Task: estimate the DFT-PBEsol result for NbTaCaBaO6 (space group F-43m, cubic).
Answer: cell volume per atom 13.1 Å³ per atom

Q: What does DFT-HSE06 give for AuCr3 (space group Pm-3n, cubic)?
A: The formation energy from the elements is 1.32 eV per atom.

Task: estimate the DFT-PBEsol result for Sn2Cd2PSb3 (space group C2, monoclinic) (under biaxial strain of -1.2% in the (001) plane).
Answer: cell volume per atom 31.3 Å³ per atom

Task: estimate the DFT-PBEsol result for B5PAs3Sb (space group R3m) (+0.5% biaxial strain in the (0001) plane).
Answer: CBM effective mass 0.32 m_0